Sb2OSe2 (P4/nmm) was studied in vdW-DF-cx, where its density equals 6.32 g/cm³, its energy above competing phases equals 56 meV/atom and its states at Fermi level equals 0.01 per eV per atom.

Within ensemble Monte Carlo (on r2SCAN's valleys corrected by HSE06), Cs2SiSe4 (C2/m) (remark: with couplings borrowed from higher states) is found to have a maximum drift velocity of electrons of 0.21 10⁷ cm/s, a field at which electrons reach 90% of their maximum velocity of 1400 kV/cm, an electron mobility along the field by Monte Carlo of 4 cm²/(V s), a mean energy of electrons at 20 kV/cm of 0.057 eV, a mean velocity of electrons over their first 50 nm at 20 kV/cm of 0.01 10⁷ cm/s and a drift velocity of electrons at 20 kV/cm of 0.0066 10⁷ cm/s.

Within r2SCAN meta-GGA, benitoite-type BaSi4O9 is found to have a largest coupling of a longitudinal thickness vibration of 0.0 %, a largest longitudinal piezoelectric strain coefficient of 0.0 pC/N, a largest longitudinal piezoelectric stress coefficient of 0.00 C/m², a largest transverse coefficient e31,f of a clamped film of 0.01 C/m², a largest longitudinal piezoelectric voltage coefficient of 0.4 mV m/N and a largest harvesting figure e31,f²/ε of 0.0 GPa.

the Cd2CuBS4 (103) surface (I-4) was studied in r2SCAN meta-GGA, where its surface energy equals 0.55 J/m2.

SrNiAl4 intermetallic (Pmma) was studied in r2SCAN meta-GGA, where its density equals 3.70 g/cm³, its energy above competing phases equals 15 meV/atom, its cohesive energy equals 3.89 eV/atom and its states at Fermi level equals 0.27 per eV per atom.

GeTe2 (P21/c) was studied in r2SCAN+rVV10, where its volume equals 33.2 Å³/atom.

langasite-type BTGS was studied in Boltzmann equation in r2SCAN, where its share of the lattice thermal conductivity that is tunnelling between modes at 300 K by the Boltzmann equation in r2SCAN equals 12.76 %, its ratio of the best direction's lattice thermal conductivity to the worst's at 300 K by the Boltzmann equation in r2SCAN equals 1.50, its lattice thermal conductivity in r2SCAN at 300 K in the worst direction equals 2.52 W/(m K), its mean width of the phonons, as a share of their frequency, at 300 K by the Boltzmann equation in r2SCAN equals 2.37 % and its mean lattice thermal conductivity at 300 K by the Boltzmann equation in r2SCAN equals 2.95 W/(m K).

In2Na2GeSe6 (Cc) was studied in derived from perturbation theory for the dielectric response (r2SCAN), where its largest principal refractive index equals 2.39 and its mean Born charge of In equals 2.62 e.

Within r2SCAN+rVV10, the (110) face of lanthanum copper antimonide LaCu2Sb2 (P4/nmm) is found to have a work function of 3.75 eV.

Within DD-r2SCANH with spin-orbit coupling, the magnesium zinc nitride Mg2ZnN2 (I4/mmm) is found to have an excess of the least direct gap over the band gap by DD-r2SCANH of 0.12 eV.

KPd2Se3 (R-3m) was studied in r2SCAN meta-GGA, where its calculated least direct gap equals 0.83 eV.

Mn5Ga intermetallic (Cmmm) was studied in r2SCAN meta-GGA, where its net moment equals 0.00 μB/atom.